First-principles data

1. (012) twin boundary in monoclinic HfO2: PBEsol (remark: from thin grains and few k-points, so it can be tenths of an eV off; a lower structure may exist; may depend on the cell's size; the boundary is a wide layer) highest occupied level relative to the bulk valence band maximum -0.12 eV, lowest empty level relative to the bulk conduction band minimum 0.00 eV
2. Σ51 (117)[1-10] symmetric tilt grain boundary in diamond-cubic Ge: r2SCAN (remark: from thin grains and few k-points, so it can be tenths of an eV off; may depend on the cell's size) highest occupied level relative to the bulk valence band maximum -0.28 eV, lowest empty level relative to the bulk conduction band minimum -0.09 eV